DFT results

F loss from SiHF* to give SiH* and F* on Si-terminated C49-TiSi2(021) (a axis shortest, b axis longest)
functional: optB88-vdW//rev-vdW-DF2
remark: the same calculation in rev-vdW-DF2 missed its lab check
activation barrier from the adsorbed reactant: 0.61 eV

gaseous Ti(C5Me5)(NEt2)3
functional: PBE0-D3(BJ)
shortest Ti-C distance (centre to ligand): 2.416 Å
longest Ti-C distance (centre to ligand): 2.484 Å
Ti-N distance (centre to ligand): 1.934 Å
intrinsic atomic orbital charge on the central Ti: 1.30 e
Bader charge on the central Ti: 2.04 e

gaseous SrCp2⁺, doublet, cation of: bis(cyclopentadienyl)strontium
functional: ωB97X-D3(BJ)
zero-point energy: 4.512 eV

cyclo-CH(CH2CH3)CH2CH2CH2CH2 adsorbed on Ru(0001)
functional: rev-vdW-DF2
zero-point energy change on adsorption: -0.1 eV
net Bader charge on the adsorbate: 0.00 e
work function change on adsorption (one adsorbate per 1.02 nm²): -0.93 eV
highest harmonic wavenumber of the adsorbate: 3017 cm-1

interstitial H near the interface of HfO2 on In-terminated InP(001), 1.5 Å into the InP from interface 2, the lower cation-terminated (001) face of InP against HfO2, bonded to 1 P at charge +1, bonded to 1 P at charge -1
functional: TASK
remark: one site in one model; a metastable level in HSE06; a charge may be bound only by the small cell; the same calculation in HSE06 missed its lab check
transition level above valence band of InP (0/-1): 1.50 eV

the reaction SiCl3F* → SiCl2F* + Cl* on Ni-terminated δ-Ni2Si(100) (axes b < a < c)
functional: harmonic transition-state theory on rev-vdW-DF2
remark: this method missed its lab check on barriers
log10 of the forward rate constant in s⁻¹ (200 °C): 8.9
log10 of the forward rate constant in s⁻¹ (300 °C): 9.5
log10 of the forward rate constant in s⁻¹ (400 °C): 10.0
log10 of the backward rate constant in s⁻¹ (300 °C, per site at unit coverages): -0.1
log10 of the reaction probability per collision from the gas (300 °C): -0.2

amorphous InGaZnO4, O atom (bonded to 1 In and 2 Ga; 3.10 Å from the defect) at an O vacancy (charge +2; the missing O was bonded to 2 In, 1 Ga and 1 Zn; nearest metals In at 2.3 Å, In at 2.3 Å, Zn at 2.5 Å, Ga at 2.9 Å and Ga at 3.2 Å)
functional: r²SCAN
remark: not checked against measurements; a learned potential made the glass; without the cell's charged background, about 0.2 eV higher per unit of positive charge; with the core hole its sign may differ
initial-state O 1s binding-energy shift (relative to its element's mean in the defect-free film): 0.25 eV
initial-state O 1s binding-energy shift (relative to the same atom without the defect): 0.13 eV

gas-phase dissociation TiCp(OMe) → TiCp + OCH3
functional: B2GP-PLYP-D3(BJ)//ωB97X-D3(BJ)
remark: not checked against measurements; a ground state's spin is unsure
bond dissociation energy at 0 K: 5.09 eV

gas-phase dissociation Ru(C4H6)(CO)⁺ → Ru(CO) + 1,3-C4H6⁺, ligand: butadiene
functional: ωB97M-V//ωB97X-D3(BJ)
remark: not checked against measurements; unsure, as CCSD(T) disagrees
dissociation energy at 0 K: 4.32 eV

rutile-phase TiO2 doped substitutionally with 1 La in place of Ti and interstitially with 1 H per 16 formula units, lowest arrangement found, stress-free, space group P1, the ideal rutile cell's axes a ≤ b
functional: PBEsol
remark: the same calculation in r2SCAN+rVV10 missed its lab check; the rutile cell is partly reconstructed; the rutile cell can't hold a distortion that may lower it; the cell is polar, so this may be a frozen ferroelectric's response; undoped rutile TiO2 comes out much too soft
soft-mode frequency along a: 107 cm-1
soft-mode frequency along b: 43 cm-1
soft-mode frequency along c: 43 cm-1
soft-mode share of the ionic permittivity along a: 0.20
soft-mode share of the ionic permittivity along b: 0.29
soft-mode share of the ionic permittivity along c: 0.26

bare Pt(111), full inhibitor layer of aniline (bound by aniline → aniline*), 1.67 nm² cell, 1.8 molecules per nm²
functional: r2SCAN+rVV10
work function: 3.66 eV

c-Si, In_Si–Au_Si center, net spin 1 μB at charge +1 and 2 μB at charge 0
functional: HSE06
remark: the spin is unsure; such values missed their lab check
emission width at 0 K (electron capture at charge +1): 0.08 eV
emission width at 0 K (hole capture at charge 0): 0.05 eV

adsorbate-free Co(0001), surface Co atom (bonded to 9 Co, and to 2 C of the adsorbate; 0.2 Å above the adsorbate-free surface's top heavy atom) beside reacted AlEt3 (split into C4H10Al (on Co) and C2H5 (on Co)), coverage 1.19 per nm²
functional: r2SCAN ΔSCF on r2SCAN+rVV10 geometries
remark: its lab check passed, but had no case like this; other products may be lower; about the mean of a spin-split line
core-level Co 2p3/2 binding-energy shift (relative to the substrate's own line): -0.05 eV
initial-state part of the Co 2p3/2 shift (relative to the substrate's own line): -0.15 eV
final-state (screening) part of the Co 2p3/2 shift (relative to the substrate's own line): 0.10 eV

In-Ga-Zn oxide (amorphous, 1:1:2 metal atomic ratio), 18 In atoms, defect-free, quenched sample 1
functional: r2SCAN with semicore states
remark: such values missed their lab check, which had only other elements; a learned potential made the glass
mean size of the quadrupole coupling C_Q of ¹¹⁵In (over all): 220 MHz
mean size of the quadrupole coupling C_Q of ¹¹⁵In (over the 5 bonded to 5 O): 226 MHz
mean size of the quadrupole coupling C_Q of ¹¹⁵In (over the 11 bonded to 6 O): 196 MHz

In-Ga-Zn oxide (amorphous, 2:1:1 metal atomic ratio), In atom (neighbours O at 2.10, 2.12, 2.15, 2.30 and 2.44 Å; nearest metal Ga at 3.16 Å; 4.57 Å from the defect) at an O vacancy (charge +1; the missing O was bonded to 1 In, 1 Ga and 1 Zn; nearest metals Ga at 1.7 Å, In at 1.9 Å, Zn at 2.0 Å, Ga at 3.2 Å and Zn at 3.5 Å)
functional: HSE06 on r2SCAN geometries
remark: a learned potential made the glass; this form is never the stable one in HSE06
net s spin on the atom (in its PAW sphere): 0.005 electrons
net p spin on the atom (in its PAW sphere): 0.005 electrons
net d spin on the atom (in its PAW sphere): 0.002 electrons

HfO2/SiO2 on Si(001) (model 2), Si atom (bonded to 3 Si at 2.37 to 2.42 Å; 0.0 Å from the defect's centre; 0.3 Å into the Si from the Si/SiO2 interface at the channel's lower face) at a Si dangling bond (backed by three Si) (charge -1; 0.3 Å into the Si from the Si/SiO2 interface at the channel's lower face) in a stack
functional: r2SCAN ΔSCF on HSE06 geometries
remark: atoms' shifts narrowly missed their lab check; one small model of the interface; the frozen core made Si's shifts 12% too large in test molecules
core-level Si 2p binding-energy shift (relative to the same atom without the defect): -1.49 eV

the gas-phase dissociative ionization e⁻ + SiF3(acac) → SiF3 + acac⁺ (rearranged) + 2 e⁻, acac: acetylacetonato
functional: B2GP-PLYP-D3(BJ)//ωB97X-D3(BJ)
remark: not checked against measurements
thermochemical threshold energy at 0 K: 13.11 eV

Li/P co-substituted wurtzite AlN with cation-site fractions of 8.33% Li and 8.33% P, stress-free, one quasi-random Al40Li4P4N48 cell
functional: HSE06
remark: not checked against measurements
lattice constant a: 3.101 Å
lattice constant c: 4.949 Å

TiN(111) ending in a complete oxygen layer at the would-be nitrogen sites, with every third O atom bonded to H, reaction O-[C5H13O2Si]* + MoO2Cl2 → O-MoO2Cl* + [C5H13O2Si]Cl at a full inhibitor layer of trimethoxy(propyl)silane (bound by Si(nPr)(OMe)3 + H* → SiC5H13O2* + CH4O; 1.8 per nm²), 1.62 nm² cell
functional: optB88-vdW//r2SCAN+rVV10
remark: not checked against measurements; a surface atom is drawn up, over an unknown barrier; other bonds change too
reaction energy (from the separated reactants to the adsorbed products): 0.12 eV
reaction energy (from the separated reactants to the separated products): 1.02 eV

an isolated pair of neutral Mn and Se atoms, lowest electronic state found, classical scattering by the repulsive part of the potential, by centre-of-mass energy
functional: scalar-relativistic LDA
remark: not checked against measurements
momentum-transfer cross section (at 100 eV): 3.69 Å²
momentum-transfer cross section (at 300 eV): 2.32 Å²
momentum-transfer cross section (at 1000 eV): 1.22 Å²
momentum-transfer cross section (at 3000 eV): 0.608 Å²

two-atom system of uncharged Zr and Os in free space, lowest electronic state found, the interaction energy over the bare nuclei's repulsion
functional: scalar-relativistic r2SCAN
remark: not checked against measurements
screening function (0.8 Å apart): 0.0114
screening function (0.9 Å apart): 0.00765
screening function (1 Å apart): 0.00507

H3PO4-induced scission of the Si–O linkage of SiF3-OH in the aqueous phase, 3 further explicit waters, etchant at 1 mol/L, associative path
functional: ωB97M-V/SMD//B3LYP-D4
remark: this method missed its lab check
electronic energy of the reactant complex relative to the separated reactants: -39.1 kJ/mol
electronic energy of the first intermediate relative to the separated reactants (adduct): -56.3 kJ/mol
electronic energy of the second transition state relative to the separated reactants (Si-O forms): -36.0 kJ/mol
electronic energy of the second intermediate relative to the separated reactants (adduct): -52.2 kJ/mol
electronic energy of the third transition state relative to the separated reactants (H transfer): -48.1 kJ/mol
electronic energy of the third intermediate relative to the separated reactants (adduct): -67.4 kJ/mol

the gas-phase reaction SiH3(CH2SiMe3) → SiH2 + SiMe4
functional: transition-state theory on r2SCAN-D4//PBE0-D3(BJ)
remark: not checked against measurements
log10 of the high-pressure rate constant in s⁻¹ (200 °C): -17.0
log10 of the high-pressure rate constant in s⁻¹ (300 °C): -11.7
log10 of the high-pressure rate constant in s⁻¹ (400 °C): -7.9

the first transition state in the aqueous cleavage of the Si-Si bond of SiH2(OH)-Si(SiH3)3 (a cluster model of silicon) by OH⁻, 3 further explicit waters, etchant at 1 mol/L, associative path; at this point: Si-O forms
functional: B3LYP-D4/C-PCM
Si-Si distance (bond to the leaving group): 2.347 Å
magnitude of the imaginary frequency: 37 cm-1
Si-O distance (forming bond): 2.920 Å
angle between the forming bond and the bond to the leaving group: 80 degrees